Calculated properties

At the r2SCAN level, Ag1 Au3 Sr2 in Cm, #8 shows a DOS at EF of 0.28 per eV per atom. According to r2SCAN, Al2 Cu5 Pd1 in Pbam, #55 has a DOS at EF of 0.33 per eV per atom. According to r2SCAN, Ba3 Hf1 O9 Ru2 in P6_3/mmc, #194 has a DOS at EF of 0.14 per eV per atom. At the r2SCAN level, Ir2 Ru1 Sn7 in Fmm2, #42 shows a DOS at EF of 0.29 per eV per atom. According to r2SCAN, Nb1 Sn1 in Cmcm, #63 has a DOS at EF of 0.47 per eV per atom. At the r2SCAN level, N1 P1 Zr3 in Cmcm, #63 shows a DOS at EF of 0.33 per eV per atom. According to r2SCAN, Cu6 La1 Ni6 in Immm, #71 has a DOS at EF of 0.58 per eV per atom. According to r2SCAN, Al2 Au4 Sr1 Zn1 in R-3m, #166 has a DOS at EF of 0.32 per eV per atom. At the r2SCAN level, Al1 Pd4 Sc5 in P4/mmm, #123 shows a DOS at EF of 0.61 per eV per atom. At the r2SCAN level, Sr7Al10 in R-3m shows a DOS at EF of 0.32 per eV per atom. According to r2SCAN, Al2 Mg1 Y4 Zn1 in R-3m, #166 has a DOS at EF of 0.57 per eV per atom. According to r2SCAN, TaP in I41md has a DOS at EF of 0.038 per eV per atom. According to r2SCAN, Cu3 Ta1 Zn2 in P4/mmm, #123 has a DOS at EF of 0.37 per eV per atom. At the r2SCAN level, Al1 Ru1 W1 in Cmcm, #63 shows a DOS at EF of 0.38 per eV per atom. At the r2SCAN level, Ca1 Mg1 Sr6 in I4/mmm, #139 shows a DOS at EF of 0.91 per eV per atom. At the r2SCAN level, Pd2 Pt1 V1 in P2_1/m, #11 shows a DOS at EF of 0.70 per eV per atom.